Simulation summary

According to r²SCAN+rVV10, the etch step Br2(g) → Br (on a further Ge) + Br (on the site's own Ge), with the surface's Ge-Ge and Ge-Ge (the named bond) parted, and Ge-H formed (the first reaction of Br2 near the Ge-Ge back bond of (*Ge)3GeH) on Ge(111), with one H on each top Ge atom (1.25 nm² cell) has a TS bond distance of the Br–Br bond cleaved in the reaction of 2.69 Å and a lower limit of the transition-state imaginary vibrational frequency of 343 cm⁻¹.